First-principles data

| compound | system | functional | remark | result |
|---|---|---|---|---|
| a-In-Zn-O (cation ratio In:Zn = 5:1) | In atom (bonded to 5 O at 2.05 to 2.29 Å), pristine structure from quench run 3 | LAK on r2SCAN geometries | such values missed their lab check, which had only other elements; a learned potential made the glass | ¹¹⁵In quadrupolar coupling constant C_Q -161 MHz |
| a-In-Zn-O (cation ratio In:Zn = 2:1) | In atom (bonded to 6 O at 2.05 to 2.38 Å), pristine structure from quench run 3 | LAK on r2SCAN geometries | such values missed their lab check, which had only other elements; a learned potential made the glass | ¹¹⁵In quadrupolar coupling constant C_Q 200 MHz |
| amorphous multicomponent oxide with In, Ga and Zn cations in a mole ratio of 2:3:1 | In atom (bonded to 6 O; 3.80 Å from the defect) at an O vacancy with one H 5.5 Å away (charge +1; as H on metal; the missing O was bonded to 1 In and 2 Ga; the metals nearest to the vacant site are Ga at 1.8 Å, Ga at 2.1 Å, In at 2.3 Å, Ga at 2.8 Å and Ga at 3.3 Å) | DFT-r2SCAN | such values missed their lab check, which had only other elements; a learned potential made the glass | ¹¹⁵In quadrupolar coupling constant C_Q 93 MHz; quadrupolar asymmetry parameter ηQ 0.35 |
| a-In2O3 | In atom (neighbours O at 2.08, 2.10, 2.11, 2.21 and 2.22 Å; nearest metal In at 3.31 Å; 2.68 Å from the defect) at interstitial H (charge +1; as a hydroxyl; nearest metals In at 2.7 Å, In at 2.7 Å, In at 2.7 Å, In at 3.2 Å and In at 3.8 Å) | DFT-r2SCAN | such values missed their lab check, which had only other elements; a learned potential made the glass; the structure isn't a minimum in HSE06 | ¹¹⁵In quadrupolar coupling constant C_Q 204 MHz; quadrupolar asymmetry parameter ηQ 0.49 |
| amorphous In-Ga oxide (In:Ga = 2:1) | In atom (bonded to 6 O; 2.69 Å from the defect) at two interstitial H from a split H2 (charge 0; as one H on metal and a hydroxyl; the metals nearest to either H are In at 1.7 Å, Ga at 2.5 Å, In at 2.7 Å, In at 2.8 Å and In at 3.0 Å) | HSE06 on r2SCAN geometries | such values missed their lab check, which had only other elements; a learned potential made the glass | ¹¹⁵In quadrupolar coupling constant C_Q 167 MHz |
| amorphous In-Zn oxide (In:Zn = 1:1) | In atom (bonded to 6 O; 3.33 Å from the defect) at interstitial H (charge -1; as H on metal; nearest metals Zn at 1.6 Å, Zn at 1.7 Å, In at 3.3 Å, Zn at 3.5 Å and In at 3.6 Å) | HSE06 on r2SCAN geometries | such values missed their lab check, which had only other elements; a learned potential made the glass; usually not the lowest form at this charge; the sign means little, as η is near 1 | ¹¹⁵In quadrupolar coupling constant C_Q 222 MHz |
| amorphous multicomponent oxide with In, Ga and Zn cations in a mole ratio of 3:1:1 | In atom (bonded to 6 O at 2.05 to 2.45 Å), pristine structure from quench run 5 | LAK on r2SCAN geometries | such values missed their lab check, which had only other elements; a learned potential made the glass | ¹¹⁵In quadrupolar coupling constant C_Q -396 MHz |
| amorphous multicomponent oxide with In, Ga and Zn cations in a mole ratio of 3:2:1 | In atom (bonded to 6 O; 3.65 Å from the defect) at an O vacancy holding one H (charge +1; as H on metal; the missing O was bonded to 1 In, 1 Ga and 1 Zn; nearest metals Ga at 1.7 Å, In at 2.0 Å, Zn at 3.2 Å, Ga at 3.2 Å and In at 3.7 Å) | DFT-r2SCAN | such values missed their lab check, which had only other elements; a learned potential made the glass; includes a lasting rearrangement of the glass | ¹¹⁵In quadrupolar coupling constant C_Q 148 MHz; quadrupolar asymmetry parameter ηQ 0.73 |
| amorphous multicomponent oxide with In, Ga and Zn cations in a mole ratio of 1:2:1 | In atom (bonded to 6 O; 3.96 Å from the defect) at an O vacancy with one H 3.9 Å away (charge -1; as H on metal; the missing O was bonded to 1 In and 2 Ga; the metals nearest to the vacant site are In at 1.4 Å, Ga at 1.7 Å, Zn at 2.2 Å, Ga at 2.8 Å and Zn at 3.6 Å) | DFT-r2SCAN | such values missed their lab check, which had only other elements; a learned potential made the glass; metals trap two of the electrons, and in HSE06 such forms are almost never as stable as charge +1 | ¹¹⁵In quadrupolar coupling constant C_Q -150 MHz; quadrupolar asymmetry parameter ηQ 0.38 |
| amorphous In-Zn oxide (In:Zn = 1:2) | In atom (bonded to 6 O; to 5 O without the defect; 2.66 Å from the defect) at interstitial H (charge +1; as a hydroxyl; nearest metals Zn at 2.3 Å, Zn at 2.5 Å, In at 2.7 Å, In at 2.7 Å and In at 2.7 Å) | LAK on r2SCAN geometries | such values missed their lab check, which had only other elements; a learned potential made the glass | ¹¹⁵In quadrupolar coupling constant C_Q 282 MHz |
| amorphous In-Ga oxide (In:Ga = 1:2) | In atom (bonded to 5 O; 3.19 Å from the defect) at an O vacancy holding one H (charge +1; as H on metal; the missing O was bonded to 1 In and 2 Ga; nearest metals Ga at 1.7 Å, In at 2.2 Å, Ga at 2.4 Å, In at 3.2 Å and Ga at 3.6 Å) | DFT-r2SCAN | such values missed their lab check, which had only other elements; a learned potential made the glass | ¹¹⁵In quadrupolar coupling constant C_Q -299 MHz; quadrupolar asymmetry parameter ηQ 0.35 |
| non-crystalline InGaZnO4 formed by cooling at 270 kelvin per picosecond | In atom (bonded to 6 O; 3.73 Å from the defect) at an O vacancy holding one H (charge -1; as H on metal; the missing O was bonded to 1 In, 1 Ga and 2 Zn; nearest metals Ga at 1.7 Å, Zn at 1.9 Å, In at 2.1 Å, Zn at 2.2 Å and Zn at 3.4 Å) | HSE06 on r2SCAN geometries | such values missed their lab check, which had only other elements; a learned potential made the glass; metals trap two of the electrons, and in HSE06 such forms are almost never as stable as charge +1 | ¹¹⁵In quadrupolar coupling constant C_Q -128 MHz |
| amorphous multicomponent oxide with In, Ga and Zn cations in a mole ratio of 4:1:1 | In atom (bonded to 7 O at 2.10 to 2.62 Å), pristine structure from quench run 6 | r2SCAN with semicore states | such values missed their lab check, which had only other elements; a learned potential made the glass | ¹¹⁵In quadrupolar coupling constant C_Q 195 MHz |
| a-In-Ga-O (cation ratio In:Ga = 1:1) | In atom (bonded to 6 O; 3.93 Å from the defect) at an O vacancy (charge +2; the missing O was bonded to 3 In and 1 Ga; nearest metals In at 2.4 Å, In at 2.5 Å, Ga at 2.7 Å, In at 2.7 Å and Ga at 3.2 Å) | HSE06 on r2SCAN geometries | such values missed their lab check, which had only other elements; a learned potential made the glass; the structure isn't a minimum in HSE06 | ¹¹⁵In quadrupolar coupling constant C_Q 129 MHz |
| amorphous multicomponent oxide with In, Ga and Zn cations in a mole ratio of 1:1:2 | In atom (bonded to 6 O; 3.68 Å from the defect) at an O vacancy (charge 0; the missing O was bonded to 1 In, 1 Ga and 2 Zn; nearest metals Ga at 1.6 Å, In at 1.6 Å, Zn at 2.7 Å, Zn at 2.9 Å and Ga at 3.1 Å) | LAK on r2SCAN geometries | such values missed their lab check, which had only other elements; a learned potential made the glass | ¹¹⁵In quadrupolar coupling constant C_Q -170 MHz |
| a-In-Zn-O (cation ratio In:Zn = 1:5) | In atom (bonded to 5 O; 3.57 Å from the defect) at an O vacancy (charge +2; the missing O was bonded to 1 In and 3 Zn; nearest metals Zn at 2.0 Å, Zn at 2.2 Å, Zn at 2.5 Å, In at 2.6 Å and In at 3.3 Å) | HSE06 on r2SCAN geometries | such values missed their lab check, which had only other elements; a learned potential made the glass | ¹¹⁵In quadrupolar coupling constant C_Q -239 MHz |
| amorphous multicomponent oxide with In, Ga and Zn cations in a mole ratio of 4:2:3 | In atom (bonded to 6 O; 3.68 Å from the defect) at an O vacancy with one H 2.8 Å away (charge -1; as H on metal; the missing O was bonded to 3 In; the metals nearest to the vacant site are In at 1.9 Å, In at 2.0 Å, In at 2.5 Å, In at 3.1 Å and In at 3.2 Å) | HSE06 on r2SCAN geometries | such values missed their lab check, which had only other elements; a learned potential made the glass; metals trap two of the electrons, and in HSE06 such forms are almost never as stable as charge +1 | ¹¹⁵In quadrupolar coupling constant C_Q 282 MHz |
| amorphous multicomponent oxide with In, Ga and Zn cations in a mole ratio of 2:1:3 | In atom (bonded to 5 O; to 6 O without the defect; 2.44 Å from the defect) at an O vacancy holding one H (charge +1; as H on metal; the missing O was bonded to 4 In; nearest metals In at 2.1 Å, In at 2.2 Å, In at 2.4 Å, In at 2.7 Å and Zn at 3.0 Å) | DFT-r2SCAN | such values missed their lab check, which had only other elements; a learned potential made the glass | ¹¹⁵In quadrupolar coupling constant C_Q 332 MHz; quadrupolar asymmetry parameter ηQ 0.47 |
| amorphous multicomponent oxide with In, Ga and Zn cations in a mole ratio of 1:4:1 | In atom (bonded to 6 O; 3.57 Å from the defect) at an O vacancy holding one H (charge +1; as H on metal; the missing O was bonded to 1 In and 2 Ga; nearest metals Ga at 2.0 Å, In at 2.1 Å, Ga at 2.2 Å, Ga at 3.1 Å and In at 3.6 Å) | LAK on r2SCAN geometries | such values missed their lab check, which had only other elements; a learned potential made the glass | ¹¹⁵In quadrupolar coupling constant C_Q 133 MHz |
| amorphous In-Ga-Zn oxide (In:Ga:Zn = 5:1:6) | In atom (bonded to 5 O; 3.81 Å from the defect) at interstitial H (charge +1; as a hydroxyl; nearest metals Zn at 2.5 Å, Zn at 2.5 Å, Zn at 2.5 Å, Zn at 2.6 Å and Zn at 2.8 Å) | DFT-r2SCAN | such values missed their lab check, which had only other elements; a learned potential made the glass; includes a lasting rearrangement of the glass | ¹¹⁵In quadrupolar coupling constant C_Q 185 MHz; quadrupolar asymmetry parameter ηQ 0.40 |
| amorphous multicomponent oxide with In, Ga and Zn cations in a mole ratio of 2:1:2 | In atom (bonded to 5 O; 3.67 Å from the defect) at interstitial H (charge +1; as a hydroxyl; nearest metals Zn at 2.5 Å, Zn at 2.5 Å, Ga at 2.5 Å, In at 2.7 Å and In at 3.2 Å) | LAK on r2SCAN geometries | such values missed their lab check, which had only other elements; a learned potential made the glass | ¹¹⁵In quadrupolar coupling constant C_Q 142 MHz |
| a-In-Ga-O (cation ratio In:Ga = 3:1) | In atom (bonded to 5 O; 3.91 Å from the defect) at an O vacancy holding two H (charge 0; as two H on metals; the missing O was bonded to 3 In and 1 Ga; nearest metals In at 2.1 Å, Ga at 2.2 Å, In at 2.3 Å, In at 2.4 Å and In at 3.3 Å) | HSE06 on r2SCAN geometries | such values missed their lab check, which had only other elements; a learned potential made the glass | ¹¹⁵In quadrupolar coupling constant C_Q 239 MHz |
| amorphous multicomponent oxide with In, Ga and Zn cations in a mole ratio of 10:1:1 | In atom (bonded to 6 O; 3.49 Å from the defect) at an O vacancy holding two H (charge +2; as one H on metal and a hydroxyl; the missing O was bonded to 2 In and 1 Ga; nearest metals Ga at 1.8 Å, In at 2.0 Å, In at 2.3 Å, In at 3.2 Å and In at 3.5 Å) | DFT-r2SCAN | such values missed their lab check, which had only other elements; a learned potential made the glass; the sign means little, as η is near 1 | ¹¹⁵In quadrupolar coupling constant C_Q -193 MHz; quadrupolar asymmetry parameter ηQ 0.97 |